DFT results

HSE06 gives orthorhombic OsP$_4$ (C222$_1$) an E$_{form}$ of -0.48 eV per atom.

rSCAN gives tetragonal RbTaAs$_2$ (I-42d) an E$_{form}$ of -0.34 eV per atom.

PET-OMat-S (machine-learned potential) predicts that AgCuCdSiSe4 (I-4) has an E$_{form}$ of -0.37 eV per atom.

PBEsol predicts that triclinic Rb$_2$I$_2$BrCl (P-1) (superlattice period 2 + 2) has an E$_{form}$ of -1.39 eV per atom.

HSE06 predicts that monoclinic Cs$_2$Cd$_2$OSe$_2$ (C2/m) has an E$_{form}$ of -1.10 eV per atom.

PET-MAD-S 1.6+D3(BJ) (machine-learned potential) gives SrTiF6 (R-3m) an E$_{form}$ of -3.97 eV per atom.

r2SCAN predicts that Fe3Ni5 (P2/m) has an E$_{form}$ of -0.07 eV per atom.

OFR2 gives Ag3In2Ge (P6/mmm) an E$_{form}$ of 0.15 eV per atom.

mBEEF gives tetragonal Mg$_3$Ti$_4$Al (P4/mmm) an E$_{form}$ of 0.11 eV per atom.

PET-OMat-S+D3(BJ) (machine-learned potential) predicts that tetragonal MgAg$_2$SiS$_4$ (I-42m) has an E$_{form}$ of -0.71 eV per atom.

r2SCAN predicts that PbSn3Te4 (Cmmm) has an E$_{form}$ of -0.32 eV per atom.

HSE06 gives rhombohedral MgLa$_2$VO$_6$ (R-3) an E$_{form}$ of -3.21 eV per atom.